r2SCAN+rVV10 predicts that Ti(OMe)4 adsorbed on amorphous HfO2 with 6.7 OH per nm² (associative (non-dissociative) adsorption at 0.84 nm⁻²) (remark: one small patch, and a learned potential made the glass; a bond of the surface opens) has a length of the shortest adsorbate-to-surface O-Hf bond of 2.20 Å, a length of the shortest adsorbate-to-surface Ti-O bond of 2.02 Å, a largest change in d(Ti–O) from the free to the adsorbed molecule of 0.171 Å and a largest change in d(C–O) from the free to the adsorbed molecule of 0.018 Å.